Simulation summary

Ge(110) terminated with one F per outermost Ge atom, etch step (*Ge)(*GeF)GeF2 + Br(g) → (*Ge)GeBrF2 + *GeF• (Br• breaking the Ge-Ge chain bond; once the site has reacted with 1 F2), periodic surface cell, 1.36 nm² in area
functional: HSE06-D3(BJ)//r²SCAN+rVV10
remark: not checked against measurements; without the halogen atom's spin-orbit coupling
ΔE from the separated reactants to the product: -1.38 eV

the reaction Al(C2H5)2F* → Al(C2H5)F* + C2H5* on Al-terminated NiAl(100)
functional: rev-vdW-DF2
remark: this method puts whole depositions too far uphill
ΔE$_r$ (each adsorbed species calculated separately): -0.55 eV